formula  symmetry  system  functional  remark  result
SrMgGe  Pnma, no. 62  -  DFT-r2SCAN  -  computed bandgap energy 0.33 eV
Te$_4$O$_9$  R$\bar{3}$, no. 148  hafnium replacing tellurium (6-fold site), 1 in 16  DFT-r2SCAN  -  net μ$_{spin}$ per cell 2 μB; largest single-site spin moment (m$_{max}$) 0.154 μB
In$_2$Ga$_2$SnO$_8$  C2/m, no. 12  neutral oxygen monovacancy (next to 1 In and 2 Sn), 39-atom cell  DFT (LDA)  -  computed largest spacing between adjacent energy levels near the Fermi level 1.654 eV; computed energy gap between occupied and unoccupied states 1.654 eV
(0001) V$_3$Ru$_2$Fe$_2$ surface  R$\bar{3}$m, no. 166  11.8 Å film  r2SCAN+rVV10  doubtful  density of electronic states g(E) within roughly 0.2 eV on either side of the Fermi level 0.627 states/eV per atom; spin polarization near the Fermi level -2.92 %; largest single-site spin moment (m$_{max}$) 2.858 μB
Ta$_2$NbGe$_2$  P4/mbm, no. 127  -  DFT (LDA)  -  density of electronic states g(E) within roughly 0.2 eV on either side of the Fermi level 0.574 states/eV per atom
Sr3Fe2GaO9  P-3m1  neutral Fe vacancy, 45-atom cell  DFT-r2SCAN  -  density of electronic states g(E) within roughly 0.4 eV on either side of the Fermi level 0.290 states/eV per atom; spin polarization near the Fermi level -50.85 %; net μ$_{spin}$ per cell 17 μB; largest single-site spin moment (m$_{max}$) 2.457 μB
Rb2RhCo2S4  Fmmm  Ir substituting for Co, 1 in 8  DFT-HSE06  -  computed largest spacing between adjacent energy levels near the Fermi level 1.348 eV; computed energy gap between occupied and unoccupied states 1.348 eV; net μ$_{spin}$ per cell 12 μB; largest single-site spin moment (m$_{max}$) 1.325 μB
Y$_3$ZnGa$_2$  P4/mmm, no. 123  -  TM  doubtful: it includes the strain energy of another functional's geometry  E$_{form}$ -0.57 eV atom⁻¹
Rh3Co7  P-6m2  Ru substituting for Co (site 2 of 4), 14.3% Ru  DFT-HSE06  -  density of electronic states g(E) within roughly 0.4 eV on either side of the Fermi level 0.394 states/eV per atom; spin polarization near the Fermi level -18.86 %; net μ$_{spin}$ per cell 16.04 μB; largest single-site spin moment (m$_{max}$) 2.357 μB
VPdNi6  P4/mmm  -  DFT (LDA)  -  density of electronic states g(E) within roughly 0.4 eV on either side of the Fermi level 1.418 states/eV per atom; largest single-site spin moment (m$_{max}$) 0.000 μB
MoReS3Se  Cm  neutral S-on-Re antisite (next to 6 S), 24-atom cell  HSE06+D3(BJ)  -  density of electronic states g(E) within roughly 0.4 eV on either side of the Fermi level 0.219 states/eV per atom
TaRuAu  I4mm, no. 107  -  N12  -  mean atomic volume 16.2 Å³/atom
(010) Hf$_2$ZrRhAu$_2$Al$_3$ surface  Amm2, no. 38  11.6 Å film  DFT-r2SCAN  -  surface energy γ 2.02 J/m2
VCrFe2  F-43m  (110) surface, 8.0 Å film  MACE-MPA-0 (machine-learned potential)  -  surface energy γ 2.66 J/m2
ZrSn$_3$S$_7$Te  P3m1, no. 156  neutral tellurium-on-tin antisite defect (site 3 of 3), 36-atom cell, from the pure elements  HSE06+D3(BJ)  doubtful: it includes the strain energy of another functional's geometry  defect formation enthalpy ΔH$_f$ 1.94 eV
Y2CSe  P63/mmc  As substituting for C, 1 in 8  DFT-PBEsol  -  ΔE$_{sub}$ -1.76 eV